Calculated properties

DFT-r2SCAN run on DyHoCF2 (P3m1, no. 156) finished: ΔHf = -2.74 eV per atom
r²SCAN+rVV10 run on CsAgO (I4/mmm, no. 139) finished: ΔHf = -0.89 eV per atom
DFT-r2SCAN run on LaMnN2 (P1) finished: ΔHf = -1.12 eV per atom
r²SCAN+rVV10 run on K3GdBr3Cl3 (R3) finished: ΔHf = -2.25 eV per atom